First-principles data

Q: What does HISS give for near-interface oxygen vacancy in a-La2O3/a-SiO2 (at a depth of 4.4 Å in amorphous SiO2 from interface 1, 2-fold coordinated by Si) (remark: one site in one model; shallow levels aren't counted; includes a wider rearrangement of the stack)?
A: The stable charge with the Fermi level at the VBM of amorphous La2O3 is 2 e and the stable charge with the Fermi level at the CBM of amorphous La2O3 is 0.00 e.